## (110) Sr3CaO4 surface [Pm-3m]
the study of adsorption in HSE06+D4 (starting from r2SCAN's structures) results
ΔE_ads of F (HSE06-D4): 0.313 eV

## (110) SrCa3O4 surface [Pm-3m]
the study of adsorption in HSE06+D4 (starting from r2SCAN's structures) results
ΔE_ads of F (HSE06-D4): 0.201 eV